At the MACE-MPA-0 (machine-learned potential) level, Sr2Ca2Ru4SiGe3 in I4mm, tetragonal shows a volume of 22.2 Å^3/atom. At the optB88-vdW level, Ti3W2Ru in P4/mmm, tetragonal shows a D(E) averaged from about 0.2 eV below to about 0.2 eV above EF of 1.137 states/eV per atom. According to r2SCAN meta-GGA, V4FeW3 in Im-3m (+5.4% shear strain between [110] and [001]) (remark: without LO-TO splitting) has a top zone-centre optical mode of 332 1/cm. According to r2SCAN-L, Zr3Mg in Pmmm, orthorhombic has a calculated band gap of 0.00 eV. According to DFT (PBEsol), Ga3B2P3Sb2 in R3m, rhombohedral (biaxial ε∥ = +1%, (0001) plane) has a lowest ω_opt(Γ) (< 0 if imaginary) of 37.72 1/cm. According to revTPSS, In2AlGaTe4 in Cm, monoclinic has a calculated band gap of 0.52 eV. According to r2SCAN meta-GGA, LuVS4 in C2/c, monoclinic has a calculated band gap of 0.00 eV. At the r2SCAN meta-GGA level, Ca2NiSbO6 in Fm-3m, cubic shows a formation energy of -2.06 eV per atom.